First-principles data

Task: estimate the r2SCAN+rVV10 result for the reaction Al-O + NH3 → Al-NH2 + H-O of one molecule with one Al-O bond in amorphous Al2SiO5 (at one 1.8 Å bond picked as typical, with the attacked Al bonded to 4 O, and the leaving O to 3 Al at angles of 123° and 127° to the bond, with the molecule beside it, before it reacts) (remark: a learned potential made the glass; other bonds change too).
Answer: leaving-group distance d(Al–O_lg) at the attacked Al 1.82 Å, d(Al–N) between the attacked atom and the N from the molecule 2.60 Å, d(N_molecule–H_transferred) 1.02 Å and leaving O–transferred H separation 1.65 Å